DFT results

Se diffusion along the Σ5 (210)[001] symmetric tilt grain boundary in fcc Ag | GGA-PBEsol (remark: the same calculation in r2SCAN missed its lab check) | energy penalty for substitutional occupancy by Se relative to its most stable state there: 0.00 eV | ΔE of the Se interstitial or interstitialcy vs. the most stable Se configuration there: 0.37 eV